HSE06 on r²SCAN geometries run on amorphous In-Ga-Zn oxide (In:Ga:Zn = 3:2:1), In atom (bonded to 6 O; 3.95 Å from the defect) at an O vacancy holding one H (charge +1; as H on metal; the missing O was bonded to 1 In, 1 Ga and 1 Zn; nearest metals Ga at 1.8 Å, In at 2.1 Å, Zn at 2.3 Å, Ga at 3.1 Å and In at 3.7 Å) (remark: such values missed their lab check, which had only other elements; a learned potential made the glass) finished: ¹¹⁵In quadrupolar coupling constant C_Q = -218 MHz
ωB97M-V/SMD//B3LYP-D4 run on the second transition state in the aqueous cleavage of the Si-N bond of Si(OH)3-NHSi(NH2)3 (a cluster model of silicon nitride) by F⁻, 3 further explicit waters, etchant at 1 mol/L, associative path; at this point: 2 H transfers finished: bond order (Wiberg) of the Si–N linkage to the departing fragment = 0.51, IAO charge on the central Si atom = 1.87 e, intrinsic atomic orbital (IAO) charge of the departing nitrogen = -1.07 e
r²SCAN molecular dynamics run on initially bare amorphous HfO2, then modified (added HF: 0.8 per nm²), recoil ejection of HfF from the surface, kick along the outward normal to the group HfF as a whole, which has 5 Hf-O bonds to the surface and whose Hf lies 2.00 Å below the highest atom, 1.19 nm² cell at 0 K, one trajectory after a recoil of 27.29 eV, the departing fragment being the kicked atoms with any ligands that hung on them, less any that have broken away (remark: a learned potential made the glass) finished: perpendicular kinetic energy of the ejecting fragment, t = 220.3 fs = 4.32 eV, perpendicular kinetic energy of the ejecting fragment, t = 245.8 fs = 3.16 eV, perpendicular kinetic energy of the ejecting fragment, t = 272.8 fs = 3.34 eV
HSE06-D3(BJ)//r²SCAN+rVV10 run on hydroxylated rutile SnO2(110) with terminal OH at 4.7 nm⁻² and bridging OH at 4.7 nm⁻², reaction O-Ga(NMe2)2* + H2O → O-Ga(NMe2)(OH)* + HNMe2 (co-reactant's ligand exchange; following O-H* + Ga(NMe2)3 → O-Ga(NMe2)2* + HNMe2; the grafted Ga is bonded to one O and one OH of the surface), surface supercell of 1.29 nm² (remark: not checked against measurements; sensitive to the slab's thickness; the reference surface relaxed to a lower form; the starting surface has a lower form; the surface rearranged as it relaxed) finished: energy of desorption of the gaseous product = 1.95 eV